| Crystal | Symmetry | Method | Formation energy [eV/atom] |
|---|---|---|---|
| tetragonal RbGaF3 | P4/nmm | DFT-r2SCAN | -2.74 |
| orthorhombic Ta6Mo5Pt | Immm | DFT-r2SCAN | -0.31 |
| trigonal PdCuSb2 | P-3m1 | DFT-r2SCAN | -0.21 |
| Nb3Cu2Bi2 | P4/mmm | DFT-r2SCAN | 0.07 |
| CrMoN2 | P63/mmc | DFT-r2SCAN | -0.61 |
| cubic CdZn7Se8 | F-43m | DFT-HSE06 | -0.85 |
| monoclinic Sc4ZrN4 | C2/m | revTPSS | -1.84 |
| orthorhombic NaZn2AlO4 | Pmn21 | DFT-r2SCAN | -2.21 |